Formula, Space group, System, Theory, Surface energy [J/m2], measured
(001) rock-salt lithium fluoride surface, -, 17.6 Å slab, PBE+D3(BJ), 0.68, "LiF (Fm-3m): surface energy = 0.34 J/m² (single crystal, solid-vapour)"
(001) B-tantala surface, #15, 10.7 Å slab, r2SCAN, 1.76, -